thallium strontium nickel fluoride (Tl3SrNi2F9) in P-3m1; r2SCAN+U; abs(C_Q) for Ni: 0.626 MHz; highest-frequency Ni NQR line: 0.313 MHz
cesium copper sulfide (CsCu4S3) in P4/mmm; r²SCAN; abs(C_Q) for Cu: 23.5 MHz; highest-frequency Cu NQR line: 12.1 MHz
K2WBr4Cl2 in C2/m; r2SCAN+U+rVV10; abs(C_Q) for Cl: 21.6 MHz; highest-frequency Cl NQR line: 11.2 MHz
cesium gold chloride (CsAuCl2) in R-3m; r2SCAN+rVV10; abs(C_Q) for Cl: 34.7 MHz; highest-frequency Cl NQR line: 17.4 MHz
Ti-V-Al compound TiVAl2 in I4/mmm; r²SCAN; abs(C_Q) for V: 1.81 MHz; highest-frequency V NQR line: 0.388 MHz; electric field gradient V_zz at Al: -2.20 ×10²¹ V/m²; η of the EFG at Al: 0.00; abs(C_Q) for Al: 7.81 MHz; highest-frequency Al NQR line: 2.34 MHz
Y2GeNbN5 in Cmc21; r²SCAN; abs(C_Q) for Nb: 31.2 MHz; highest-frequency Nb NQR line: 5.02 MHz
Ba-Mg-In-Al compound Ba2Mg3In4Al in P-4m2; r²SCAN; abs(C_Q) for Al: 2.12 MHz; highest-frequency Al NQR line: 0.637 MHz
palladium indium antimonide (Pd3InSb8) in R-3; r2SCAN+rVV10; abs(C_Q) for In: 3.12 MHz; highest-frequency In NQR line: 0.521 MHz